Calculated properties

(101) surface of α-cristobalite SiO₂ with a single-silanol density of 4.9 nm⁻², Al atom (in C3H9Al; bonded to 3 C, and to O of the surface) of the adsorbed product of the step O-SiMe3* + Al2Me6 → O-Al2Me5* + SiMe4 (earlier: SiMe3(NMe2) binds at O-H and loses NMe2 as HNMe2), coverage 0.61 per nm² | HSE06 ΔSCF on r2SCAN+rVV10 geometries (remark: not checked against measurements; the product may have lower forms) | core-level Al 2p3/2 binding-energy shift (relative to Al bonded to 4 C in gaseous Al2Me6): -0.13 eV
an isolated pair of neutral Kr and Ba atoms, lowest electronic state found | scalar-relativistic r2SCAN | energy of the next electron configuration found above the lowest (1.1 Å apart): 0.14 eV | energy of the next electron configuration found above the lowest (1.2 Å apart): 0.44 eV | energy of the next electron configuration found above the lowest (1.3 Å apart): 0.29 eV | energy of the next electron configuration found above the lowest (1.4 Å apart): 0.31 eV | energy of the next electron configuration found above the lowest (1.5 Å apart): 0.51 eV | energy of the next electron configuration found above the lowest (1.6 Å apart): 0.02 eV